HISS predicts that Ta_Zr (12-fold site) in Zr6SiSb2 (No. 157) (site fraction 1/18) has a DOS near EF (about ±0.4 eV) of 0.454 states/eV per atom.

GGA-PBEsol gives Y_Sn in SnTi2 (No. 194) (site fraction 1/12) (remark: doubtful: the average over energy may be far from the value at the Fermi level itself, and can even change the other way) a DOS near EF (about ±0.4 eV) of 0.998 states/eV per atom.

GGA-PBEsol gives As_Ni in delta-Ni2Al3 (site fraction 1/18) a DOS near EF (about ±0.4 eV) of 0.249 states/eV per atom.

HSE06+D3 predicts that Sn4HfSSe9 (No. 8) has a theoretical E_gap of 1.0 eV.

GGA-PBEsol predicts that Sn_Bi in BiCoAsO5 (No. 2) (site fraction 1/4) has an energy of substitution of -0.3 eV.

PBEsol+D3 predicts that In2BP3(100) surface (No. 119) (7.5 Å thick film) has a vacuum work function of 4.5 eV.

HSE06 hybrid DFT gives Cu_Hf^{×} in ZnCuHf (No. 187) (periodic cell with 36 atoms) a DOS near EF (about ±0.4 eV) of 0.541 states/eV per atom.

rMS-RPBEl predicts that Co3N (P6322) has a DOS near EF (about ±0.4 eV) of 0.939 states/eV per atom, a spin polarization around the Fermi energy of -46.28 % and a largest on-site spin moment of 1.095 Bohr magnetons.

r2SCANh predicts that Hg4Cd3Te7 (No. 8) has a theoretical largest spacing between adjacent energy levels near the Fermi level of 0.599 eV and a theoretical energy gap between occupied and unoccupied states of 0.599 eV.

HSE06 hybrid DFT predicts that Ta4GeSi(101) surface (No. 124) (5.9 Å thick film) (remark: doubtful: it includes the strain energy of another functional's geometry) has a surface energy σ of 2.6 J m-2.

MS-B86bl predicts that Sn2Mo (No. 140) has a DOS near EF (about ±0.4 eV) of 0.476 states/eV per atom.

GGA-PBEsol gives Sn2Hg2Ag4SeS3Te4 (No. 8) a volume per atom of 29 Å³/atom.